When an O atom (bonded to 1 In and 2 Ga; 3.91 Å from the defect) at an O vacancy holding one H (charge +1; as H on metal; the missing O was bonded to 2 In and 1 Ga; nearest metals Ga at 1.5 Å, In at 2.2 Å, In at 2.7 Å, Ga at 3.5 Å and Ga at 3.6 Å) in amorphous InGaZnO4 (cooled at 270 K/ps) is calculated with HSE06 on r2SCAN geometries (remark: such values missed their lab check; a learned potential made the glass), the quadrupole coupling C_Q of ¹⁷O is 4.36 MHz.